DFT results

AgCuZnGeTe₄ in I4̄; r2SCAN+rVV10 (remark: without scattering by electrons); κ_ph,a (300 K, r2SCAN BTE): 3.40 W m-1 K-1; component of the lattice thermal conductivity tensor along b at 300 K (DFT-r2SCAN, BTE): 3.40 W m-1 K-1; lattice contribution to the c-axis thermal conductivity at 300 K from Boltzmann transport theory at the r2SCAN level: 2.82 W m-1 K-1; mean κ_lat at 300 K with no phonon–isotope scattering (r2SCAN phonon BTE): 3.24 W m-1 K-1; lattice contribution to the thermal conductivity at 300 K, maximized over direction (Boltzmann equation, r2SCAN functional): 3.40 W m-1 K-1
TiSn7O16 in Immm; DFT (r2SCAN); κ_ph,a (300 K, r2SCAN BTE): 23.98 W m-1 K-1; component of the lattice thermal conductivity tensor along b at 300 K (DFT-r2SCAN, BTE): 21.74 W m-1 K-1; lattice contribution to the c-axis thermal conductivity at 300 K from Boltzmann transport theory at the r2SCAN level: 24.69 W m-1 K-1; cutoff MFP giving half of the total lattice thermal conductivity at 300 K by the BTE with the r2SCAN meta-GGA: 75.0 nm; mean κ_lat at 300 K with no phonon–isotope scattering (r2SCAN phonon BTE): 24.18 W m-1 K-1; Γ_4ph/Γ_total of heat-carrying phonons at 300 K (r2SCAN, BTE): 3.9 %